[WC+SOC] InAl5PAs5 in Cm: computed band gap = 1.25 eV
[HSE06] Y3BiO4Se2 in Amm2: mean distance from Y to its 4 nearest neighbours = 2.231 Å